First-principles data

| formula | symmetry | theory | E_form [eV atom⁻¹] |
|---|---|---|---|
| hexagonal Br8Cd3Sn | P-6m2, hexagonal | rev-vdW-DF2 | -0.93 |